Computed values

According to r²SCAN, Li4CaPb2 (space group R-3m) (no spin) has a volume of 21.3 Å3/atom. According to r²SCAN, Na$_{3}$Zn$_{2}$SbO$_{6}$ (space group No. 12) has a volume of 11.1 Å3/atom.